DFT results

When Ni on Ti's site in anatase TiO2 (I41/amd) (charge -1, spin 1/2, about D2d symmetry, nucleus: Ni with 6 O at 1.85 to 1.99 Å, part of the defect and with the most spin) is calculated with DD-PBE0 on HSE06 geometries (remark: transition-metal guests' couplings missed their lab check; much of the isotropic part may be the PAW potential's error; the orbital term is left out, and may be large), the A_iso(⁶¹Ni) is 72.3 MHz.

When Ni_Zr in monoclinic zirconium oxide (P21/c) (charge -2, spin 1, about C1 symmetry, nucleus: Ni with 5 O at 1.98 to 2.27 Å, part of the defect and with the most spin) is calculated with r²SCAN on HSE06 geometries (remark: transition-metal guests' couplings missed their lab check; much of the isotropic part may be the PAW potential's error; the orbital term is left out, and may be large), the A_iso(⁶¹Ni) is 62.8 MHz.

We ran hybrid DFT (HSE06) on Ni on Al's site in wurtzite AlN (P63mc) (charge 0, spin 3/2, about C3v symmetry, nucleus: Ni with 4 N at 1.93 to 1.95 Å, part of the defect and with the most spin) (remark: transition-metal guests' couplings missed their lab check; much of the isotropic part may be the PAW potential's error; the orbital term is left out, and may be large) and found that its A_iso(⁶¹Ni) is 59.4 MHz.

We ran DD-PBE0 on HSE06 geometries on Ni_La in A-type lanthanum(III) oxide (charge -1, spin 1, about C3v symmetry, nucleus: Ni with 4 O at 2.00 to 2.03 Å, part of the defect and with the most spin) (remark: transition-metal guests' couplings missed their lab check; much of the isotropic part may be the PAW potential's error; the orbital term is left out, and may be large) and found that its A_iso(⁶¹Ni) is 48.1 MHz.

We ran PBEsol on HSE06 geometries on Ni on C's site in C (Fd-3m) (charge -2, spin 1, about C3v symmetry, nucleus: Ni with 4 C at 1.77 to 1.78 Å, part of the defect and with the most spin) (remark: transition-metal guests' couplings missed their lab check; much of the isotropic part may be the PAW potential's error; the orbital term is left out, and may be large) and found that its A_iso(⁶¹Ni) is 13.3 MHz.

When Ni_B in boron nitride (F-43m) (charge +1, spin 1, about Cs symmetry, nucleus: Ni with 4 N at 1.77 Å, part of the defect and with the most spin) is calculated with r²SCAN on HSE06 geometries (remark: transition-metal guests' couplings missed their lab check; much of the isotropic part may be the PAW potential's error; the orbital term is left out, and may be large), the A_iso(⁶¹Ni) is 44.4 MHz.

When Ni_i in α-aluminium oxide (R-3c) (charge +1, spin 1/2, about Ci symmetry, nucleus: Ni with 6 O at 2.01 to 2.13 Å and 2 Al at 2.18 Å, part of the defect and with the most spin) is calculated with hybrid DFT (HSE06) (remark: transition-metal guests' couplings missed their lab check; much of the isotropic part may be the PAW potential's error; the orbital term is left out, and may be large), the A_iso(⁶¹Ni) is 81.0 MHz.